First-principles data

Within GGA-PBEsol, Na2CdGeS4 (Pmn2_1, no. 31) is found to have a median energy of the optical transitions of 6.032 eV.